Calculated properties

Compound	Case	Functional	Result
gaseous Sb(CF3)	name: (trifluoromethyl)antimony	ωB97X-D3(BJ)	interatomic distance d(Sb-C) 2.205 Å
gaseous Sb(vinyl)Cl2⁻	doublet, anion of: dichloro(vinyl)antimony	ωB97X-D3(BJ)	distance from central Sb to ligand C 2.122 Å; shortest centre–ligand Sb–Cl bond distance 2.598 Å; longest centre–ligand distance r$_{max}$(Sb–Cl) 2.618 Å; smallest C–Sb–Cl valence angle 84 degrees; largest angle subtended at Sb by C and Cl 90 degrees; angle Cl-Sb-Cl 174 degrees
gaseous SbMe2F	-	PBE0-D3(BJ)	coordination bond length Sb-C, central atom to ligand 2.141 Å; coordination bond length Sb-F, central atom to ligand 1.931 Å; q$_{IAO}$ of the central Sb 1.10 e; atoms-in-molecules (AIM) charge of the central Sb atom 1.43 e
gaseous Sb(vinyl)3	-	PBE0-D3(BJ)	coordination bond length Sb-C, central atom to ligand 2.136 Å; q$_{IAO}$ of the central Sb 0.75 e; atoms-in-molecules (AIM) charge of the central Sb atom 1.16 e